First-principles data

r2SCAN meta-GGA run on MgTiB4 in Immm (remark: doubtful: it includes the strain energy of another functional's geometry) finished: enthalpy of formation = -0.58 eV per atom
HSE06@PBE run on CaBiS2F in P4/nmm, atomically thin sheet, 2 layers (remark: doubtful: the k-points may have missed a band edge, or a crossing of bands) finished: calculated bandgap = 0.91 eV
DFT (PBEsol) run on ZnCdGeSiO6 in R3 finished: volumetric mass density = 6.084 g/cc, average nearest-neighbor distance = 1.869 Å, length of lattice vector a = 4.961 Å, cell parameter along the c axis = 14.38 Å, mean interatomic distance between zinc and its 3 nearest neighbouring atoms = 1.998 Å, mean interatomic distance between cadmium and its 3 nearest neighbouring atoms = 2.162 Å
LAK run on WMo3S5Se3 in Pm finished: average electron effective mass = 0.70 m0
DFT-LDA run on WGeSi, (010)-oriented film, about 8 Å thick ({001} on the underlying tetragonal axes), with C for the outermost Ge finished: mean density of states in a window of roughly ±0.2 eV centred on EF = 0.700 states/eV per atom
LDA (VWN) run on ε-Cu3Sn in Pmmn, (100) surface, 6.4 Å film finished: mean density of states in a window of roughly ±0.2 eV centred on EF = 0.367 states/eV per atom
DFT-LDA run on TaAg3 in I4/mmm finished: V/N = 16.1 Å3/atom
DFT (PBE) run on Ag in Fm-3m, Fe substituting for Ag, 1 in 27 finished: length of lattice vector a = 4.133 Å, average distance from the dopant site to its 12 nearest neighbors = 2.889 Å, atomic volume change ΔΩ/Ω0 = -0.951 %
DFT (PBE) run on hexagonal La2O2S, (11-20)-oriented surface, 4.1 Å film finished: specific surface energy = 0.76 J/m²
HSE06@PBE run on PbSnO2 in P4mm finished: calculated lowest direct band-gap energy E_dir = 2.495 eV
DFT (PBEsol) run on Ag2In5 in C2/m, (001) surface, 7.1 Å film (remark: doubtful) finished: mean density of states in a window of roughly ±0.2 eV centred on EF = 0.379 states/eV per atom
DFT-LDA run on FeNiB2 in Pmc2_1 (remark: doubtful) finished: mean density of states in a window of roughly ±0.2 eV centred on EF = 0.230 states/eV per atom